First-principles data

crystal & symmetry & system & method & remark & total magnetic moment difference (cell with one vacancy minus perfect cell) [μB] \\
\hline
CdAl₂Sb₂Te & P3m1 & V_Al⁰ defect & r2SCAN+rVV10 & - & 1 \\
ZnInAsSe & R3m & V_In⁰ defect & r2SCAN+rVV10 & - & 0.00 \\
CuBS2 & I-42d & neutral Cu vacancy & PBEsol & - & 0.00 \\
Sr₃Ga₃N₅ & P-1 & V_Ga⁰ defect & r2SCAN & - & 1 \\
Ba₃W₂O₉ & R-3c & V_O⁰ defect & r2SCAN & - & 0.00 \\
MgRuSb & F-43m & V_Ru⁰ defect & r2SCAN+rVV10 & - & 0.00 \\
YRhSn₂ & Cmcm & V_Y⁰ defect & r2SCAN & - & 0.00 \\
Hf₇ZrO₁₆ & I-4m2 & V_O⁰ defect & r2SCAN & - & 0.00 \\
ScMo₂O₆ & P4₂/mnm & V_O⁰ defect & r2SCAN & - & 2 \\
LiSnTe₂ & R-3m & V_Sn⁰ defect & r2SCAN & - & 0.00 \\
LiGeTe₂ & P-1 & V_Ge⁰ defect & r2SCAN+rVV10 & - & 0.00 \\
ErAgW₂O₈ & C2/m & V_O⁰ defect & r2SCAN & 4f moments left out & 0.00 \\